| Formula | Space group | System | Theory | Remark | Result |
|---|---|---|---|---|---|
| hexagonal La2O3 | P-3m1 | Zr on La's site next to interstitial O, charge +2, at a 6-fold site of O, C1 symmetry | r2SCAN | - | bond length O-O (at the defect) 1.371 Å; net spin moment 1 μB |
| hydroxylated (001) face of monoclinic-phase HfO2 bearing 7.6 bridging OH groups per square nanometer | - | surface O atom (bonded to O and 3 Hf; 3.4 Å below the adsorbate-free surface's top heavy atom) beside reacted F2 (split into 2 × F (on Hf)), adsorbed at an areal density of 0.95/nm² | r2SCAN+rVV10 | other products may be lower | bond length O-O 1.48 Å; shortest bond length O-Hf 2.13 Å; longest bond length O-Hf 2.31 Å |